Calculated properties

When monoclinic B2Fe3Ni3 in P21, no. 4 is calculated with r2SCAN, the ΔH_f is -0.17 eV per atom.

When LaIr4In6 in I-42m is calculated with r2SCAN, the ΔH_f is -0.40 eV per atom.

We ran PBE0 on ZnTi8Sn7F48 in Fm-3m and found that its ΔH_f is -3.11 eV per atom.

When monoclinic Ag8B8O31PoZn16 in Cm, no. 8 (nonmagnetic calculation) is calculated with r2SCANh, the ΔH_f is -1.56 eV per atom.

We ran r2SCAN+rVV10 on orthorhombic BaGe2Pd in Pmmn, no. 59 and found that its ΔH_f is -0.68 eV per atom.

When tetragonal As2BaOTi2 in P4/mmm, no. 123 is calculated with LDA, the ΔH_f is -1.77 eV per atom.

When orthorhombic BFMg2O3 in Pnma, no. 62 is calculated with r2SCAN, the ΔH_f is -3.12 eV per atom.

We ran r2SCAN on triclinic KO2Sn in P-1, no. 2 and found that its ΔH_f is -1.71 eV per atom.

We ran HSEsol on tetragonal MgTe4Zn3 in I-42m, no. 121 and found that its ΔH_f is -0.68 eV per atom.

When monoclinic NSr3Tl in C2/m, no. 12 is calculated with r2SCAN, the ΔH_f is -0.62 eV per atom.

When triclinic In16O40Sr15Zn in P1, no. 1 is calculated with r2SCANh, the ΔH_f is -2.30 eV per atom.

We ran r2SCAN+rVV10 on tetragonal As4Ga3Ge in I-42m, no. 121 and found that its ΔH_f is -0.23 eV per atom.

We ran r2SCAN on tetragonal AuHf3Tc2 in P4/mmm, no. 123 and found that its ΔH_f is -0.60 eV per atom.

When tetragonal BiTeTl3 in P4/nmm, no. 129 is calculated with r2SCAN, the ΔH_f is -0.16 eV per atom.

When ScTa2S6 in C2/m is calculated with r2SCAN+rVV10, the ΔH_f is -1.41 eV per atom.

We ran r2SCAN on cubic Al20Cr2Pr in Fd-3m, no. 227 and found that its ΔH_f is -0.14 eV per atom.

When tetradymite Bi2STe2 is calculated with optB86b-vdW, the ΔH_f is -0.30 eV per atom.

We ran HSE06 on trigonal AlFeO6Te in P-31c, no. 163 and found that its ΔH_f is -1.75 eV per atom.

When orthorhombic Fe2C (diiron carbide) in Pnnm, no. 58 is calculated with r2SCAN, the ΔH_f is 0.20 eV per atom. Experiment gives Fe2C (phase not stated) a formation enthalpy of 4.93 kcal/mol, or 0.0713 eV/atom (298 K).

When tetragonal Ag2GeHgSe4 in I-4, no. 82 is calculated with HSE06+D3, the ΔH_f is -0.25 eV per atom.

When monoclinic InSbSe in P21/m, no. 11 is calculated with r2SCAN+rVV10, the ΔH_f is -0.45 eV per atom.

We ran r2SCAN+rVV10 on monoclinic Ag16CrHg8S24Se8Sn7 in Cm, no. 8 and found that its ΔH_f is -0.28 eV per atom.

When tetragonal Nb5Si4 in P41212, no. 92 is calculated with r2SCAN, the ΔH_f is -0.65 eV per atom.

We ran r2SCAN on monoclinic CrSi4V in P2, no. 3 and found that its ΔH_f is -0.34 eV per atom.